Simulation summary

Compound; Space group; Case; Method; Remark; Result
Hf3RuN4; Cmmm; -; HISS; doubtful: the cell's symmetry or starting geometry may have kept it from a lower structure; V/N 11.4 Å³/atom
Ir4Cu3; R3; at 20 GPa; HSE12; -; calculated band gap 0.00 eV
Sr3PbO4; Amm2; -; N12-SX; -; calculated band gap 2.92 eV
CsVS2; C2/c; on the lattice of CsVSe2; DFT-PBEsol; -; minimum optical phonon frequency ω_min at the Γ point (imaginary modes negative) 30.51 cm⁻¹
Ir2ZnZr; I4/mmm; -; BLYP; -; V/N 16.5 Å³/atom
SrBi2HfO6; R3; at 3 GPa; DFT-r2SCAN; without LO-TO splitting; top zone-centre optical mode 643 cm⁻¹
NaLiBe2As2; P-3m1; -; DFT-PBEsol; -; electron effective mass m* 0.37 m₀
baddeleyite-type NbNO; P21/c; +0.5% biaxial strain in the (010) plane; DFT-PBEsol; -; "strain energy 0.759 meV atom⁻¹; average in-plane normal stress (+ tensile, − compressive) 2.286 GPa"
Rb2SF4Br2; I4/mmm; -; DFT-HSE06; -; calculated band gap 1.97 eV
W3MoS3Se5; P3m1; -; r2SCAN+D3(BJ); -; minimum optical phonon frequency ω_min at the Γ point (imaginary modes negative) 16.65 cm⁻¹
Ag4Zn2Ge; Cmmm; -; OFR2; -; calculated band gap 0.00 eV
TaRh2; Cmcm; on the lattice of TaPt2; r2SCAN+SOC; -; density of states within about 0.2 eV of the Fermi energy 0.894 states/eV per atom
RuNi7; Fm-3m; -; LAK; doubtful: it includes the strain energy of another functional's geometry; E_f 0.04 eV atom⁻¹
AgAuIn2; P-3m1; -; DFT-HSE06; -; V/N 22.9 Å³/atom
BaAl2PtAu; I4mm; -; DFT-PBEsol; -; c-axis resistivity–mean free path product 23.21 10⁻¹⁶ Ω m²
Tl2In3Br3I2; C2/m; -; DFT-PBEsol; -; E_f -0.70 eV atom⁻¹
In4P3Sb; P3m1; -; DFT-PBEsol; -; "Voigt–Reuss–Hill shear modulus 25.77 GPa; VRH Young's modulus 67.34 GPa; elastic stiffness c11 93.84 GPa; elastic stiffness c12 44.70 GPa; elastic stiffness c13 32.76 GPa; elastic stiffness c33 114.4 GPa"
Cu2NiSiS3Te; Cm; -; HISS; doubtful; calculated band gap 1.31 eV
Mo2RhIr; Pmmm; -; MS-PBEl; doubtful: it includes the strain energy of another functional's geometry; E_f -0.27 eV atom⁻¹
Ba6Se3TeS2; C2/m; -; DFT-PBEsol; -; V/N 35.1 Å³/atom
Cu2HgSnSe3Te; Cm; -1.5% biaxial strain in the (010) plane; HISS+SOC; doubtful; calculated Eg (direct) 0.478 eV
HfAuAl; P-62m; -; DFT-r2SCAN; -; "density of states within about 0.2 eV of the Fermi energy 0.312 states/eV per atom; ΔE relative to F-43m -22.92 meV atom⁻¹"
MgHg4Se4Te; I-4m2; +1.2% biaxial strain in the (001) plane; DFT-r2SCAN; -; "unit-cell edge length a 4.476 Å; unit-cell parameter c 30.10 Å; D_calc 6.996 g/cm^3; ⟨dNN⟩ 2.677 Å; shortest bond length from Se to its first coordination sphere 2.596 Å; maximum first-shell Se–neighbour separation r_max 2.697 Å"
Cd7S4Se3; Imm2; -; PET-MAD-S 1.6 (machine-learned potential); -; V/N 26.8 Å³/atom